| Compound | Symmetry | System | Method | Remark | Result |
|---|---|---|---|---|---|
| orthorhombic HfSnS₂Te₂ | Imma | -2.4% equibiaxial strain in (001) | r2SCAN | - | cell volume per atom 27.4 Å^3/atom |
| trigonal ZrSi₅C₃Ge₃ | P3m1 | - | PBEsol | - | cell volume per atom 14.7 Å^3/atom |
| C4H3OsO4P | Cc | - | rVV10 | without LO-TO splitting | maximum zone-center phonon frequency (no LO-TO splitting) 2454 cm-1 |
| trigonal YLuIn₂O₆ | P-3m1 | - | MACE-MPA-0 (machine-learned potential) | - | cell volume per atom 14.3 Å^3/atom |